## (100)-oriented Si0.5Ge0.5 in the 2×1 dimer reconstruction with one chemisorbed H at every dimer atom, surface Si atom (bonded to 2 Ge, and to N of the adsorbate; level with the adsorbate-free surface's top heavy atom) beside intact adsorbed NH, adsorbed at a surface density of 0.82 × 10¹⁴ per cm²
r²SCAN+rVV10 results
remark: one random arrangement of the alloy; at best metastable, as a reacted form is lower; a bond of the surface opens
shortest bond length Si-Ge: 2.37 Å
longest bond length Si-Ge: 2.38 Å
bond length Si-N (to the adsorbate): 1.61 Å

## amorphous indium-gallium oxide (1:5 In:Ga), O atom (of a hydroxyl; neighbours Ga at 2.19 Å (which has 6 O), In at 2.25 Å (5 O), In at 2.31 Å (6 O); H at 0.971 Å; 0.97 Å from the defect) at interstitial H (charge +1; as a hydroxyl; nearest metals Ga at 2.5 Å, In at 2.6 Å, Ga at 2.6 Å, In at 2.6 Å and Ga at 2.7 Å), spectrum broadened by 1 eV, photon energies calibrated using the experimental ZnO peak
r²SCAN with a full core hole results
remark: not checked against measurements; a learned potential made the glass
peak cross-section of the O K-edge absorption (1st of 4 peaks): 1.41 Mb
peak cross-section of the O K-edge absorption (2nd of 4 peaks): 0.90 Mb
peak cross-section of the O K-edge absorption (3rd of 4 peaks): 0.63 Mb
peak cross-section of the O K-edge absorption (4th of 4 peaks): 0.36 Mb

## Hf hopping along the Cu/TiN coincidence interface (Cu(111) ∥ TiN(111), Ti-terminated), surface cell ratio 4:3, misorientation 30°, ε1 = -2.4% and ε2 = -2.4% in TiN
r2SCAN results
remark: this method missed its lab check; an idealized interface
energy of the substitutional Hf above the most stable state of Hf there: 0.00 eV
energy of the pair of substitutional Hf and a vacancy on Cu sites above the most stable state of Hf there: 0.41 eV
energy of the Hf interstitial or interstitialcy above the most stable state of Hf there: 0.59 eV

## SiO2 α-quartz (0001) with 9.7 geminal Si–OH per nm², following replacement of 6.3 OH per nm² with Cl, one impact of a neutral 50 eV Ar atom, normal incidence, aimed 0.1 Å from the highest Si atom, on a line passing 1.97 Å from Cl 2.7 Å above the top and 1.32 Å from H 1.7 Å above the top, slab at 0 K
r²SCAN molecular dynamics results
remark: not checked against measurements; one trajectory, not a mean
exit angle of the HCl (loose before the impact) ejected from the front (from the normal): 73 degrees
exit angle of the reflected Ar (from the normal): 21 degrees
scattering angle of the reflected Ar (from its incident direction): 159 degrees

## gas-phase dissociative electron attachment e⁻ + MgCp2(NH3) → MgCp2⁻ + NH3
r²SCAN-D4//ωB97X-D3(BJ) results
remark: not checked against measurements
thermochemical threshold energy at 0 K: 0.62 eV

## β-Si3N4, substitutional boron on the silicon site adjacent to substitutional hafnium on the silicon site, charge 0, spin 1/2, about Cs symmetry, nucleus: Si with 4 N at 1.73 to 1.76 Å, 3.2 Å from the atom with the most spin, mean of 2 alike
DD-PBE0 on HSE06 geometries results
net spin on the atom (in its Voronoi cell): 0.000 electrons

## RuCp2 adsorbed on hydroxylated α-Al2O3(1-102), with 4.1 terminal OH and 4.1 bridging OH per nm², coverage 0.82 per nm², intact
r²SCAN+rVV10 results
deformation energy of the surface: 0.10 eV
deformation energy of the adsorbate: 0.04 eV
interaction energy of the deformed adsorbate and surface: -0.94 eV
nonlocal dispersion term of the adsorption energy: -0.48 eV

## the reaction MoOCl4* → MoOCl3* + Cl* on Si-terminated Mo3Si(110) precovered with 7.4 Cl per nm², 1.35 nm² cell
RPBE//rev-vdW-DF2 results
remark: the layer rearranges into a higher form than its reference, and a lower one may exist; only an estimate, as no saddle converged; the reactant is unbound in this method, so this means little
activation barrier from the adsorbed reactant: 2.75 eV

## clean (10-10)-oriented GaN surface, Cl atom (bonded to N of the surface) of reacted Cl2 (split into Cl (on N) and Cl (on Ga)), adsorbed at a surface density of 1.01 × 10¹⁴ per cm²
HSE06 ΔSCF on r²SCAN+rVV10 geometries results
remark: not checked against measurements; other products may be lower; less sure, as electrons probably drifted into a level that the hole pulls down
core-level Cl 2p3/2 binding-energy shift (relative to Cl bonded to Cl in gaseous Cl2): -2.71 eV

## clean NiSi(010) (Pnma setting, b the shortest axis), N atom (bonded to H, C and Si) of intact adsorbed SiH2(NHtBu)2, adsorbed at a surface density of 0.44 × 10¹⁴ per cm²
r²SCAN ΔSCF on r²SCAN+rVV10 geometries results
remark: its lab check passed, but had no case like this; the thin slab distorts; the surface is metastable, as it has a lower form
core-level N 1s binding energy (from the Fermi level, calibrated to one measured line): 398.59 eV

## a-GeSe2, reaction Ge-Se + H2O → Ge-OH + H-Se of one molecule with one Ge-Se bond, at one 2.4 Å bond picked for a low product, with the attacked Ge bonded to 4 Se, and the leaving Se to 1 Se and 1 Ge at an angle of 108° to the bond
r²SCAN+rVV10 results
remark: barely checked against measurements; a learned potential made the glass; probably about 0.2 eV too low, to judge by coupled cluster on molecules; a higher saddle may lie on the way
transition-state energy (relative to the free gas and the empty glass): 0.78 eV
activation barrier (from the molecule's lowest state beside the bond): 0.99 eV

## W segregant at the Ta-terminated Ir(111)/WC-type TaN(0001) coincidence interface, one solute atom per 1.02 nm², with TaN strained 2.7% and 2.7% to fit a 16:13 surface-cell match at 13.9° rotation
r2SCAN results
remark: not checked against measurements; an idealized interface, with no sites tried inside the TaN; the host has moments that may be an artifact; the conductor would break within itself first
free-surface segregation energy from a substitutional site in bulk Ir (negative if bound) (solute on the Ir fracture surface): -0.24 eV